DFT results

Fm-3m NaCl(100) on Fm-3m BaTe(100) / r²SCAN+rVV10 with HSE06 band edges / E$_v$(NaCl) - E$_v$(BaTe) -3.43 eV / E$_c$(NaCl) - E$_c$(BaTe) 1.21 eV
Ir(100) [Fm-3m]/CdZnTe$_2$(001) [P-4m2] [zincblende (100)] stack / r²SCAN+rVV10 (remark: this method failed a lab check: work of separation) / separation work 2.59 J m-2
Fm-3m ScAs(100) on I-42d CdGeAs2(100) / r²SCAN+rVV10 (remark: this method failed a lab check: work of separation) / separation work 0.648 J m-2
SrTiO$_3$(100) [Pm-3m]/Th$_2$N$_2$Te(102) [I4/mmm] heterojunction / r²SCAN+rVV10 with HSE06 band edges / E$_v$(SrTiO$_3$) - E$_v$(Th$_2$N$_2$Te) -2.62 eV / E$_c$(SrTiO$_3$) - E$_c$(Th$_2$N$_2$Te) -1.33 eV
TlI(010) [Cmcm]/ZrO$_2$(100) [P4$_2$/nmc] heterojunction / r²SCAN+rVV10 with HSE06 band edges / E$_v$(TlI) - E$_v$(ZrO$_2$) 1.99 eV / E$_c$(TlI) - E$_c$(ZrO$_2$) -1.45 eV
Ba$_3$P$_4$(010) [Fdd2]/GaN(10-10) [P6$_3$mc] stack / r²SCAN+rVV10 / separation work 1.02 J m-2 / smallest cross-interface atomic separation 2.45 Å / dipole potential step across the interface -1.43 eV
PdTe(10-10) [P6$_3$/mmc]/FeCo(110) [Pm-3m] stack / r²SCAN+rVV10 / separation work 2.02 J m-2 / smallest cross-interface atomic separation 2.52 Å / Φ(PdTe) − Φ(FeCo) -0.0353 eV
PdTe(0001) [P6$_3$/mmc]/Cu$_2$SnTe$_3$(101) [Imm2] stack / r²SCAN+rVV10 / separation work 0.768 J m-2 / smallest cross-interface atomic separation 2.60 Å / Φ(PdTe) − Φ(Cu$_2$SnTe$_3$) 0.290 eV